Calculated properties

[DFT-PBEsol] willemite-II Si3N4 (space group I-43d), oxygen substitutional on nitrogen (O_{N}), x_O = 3.12%: calculated width of the largest electronic gap close to E_F = 3.811 eV, calculated gap between the highest occupied and lowest unoccupied levels = 0.000 eV [measured: undoped Si3N4 (amorphous): band gap = 5.0 eV (approximate value)]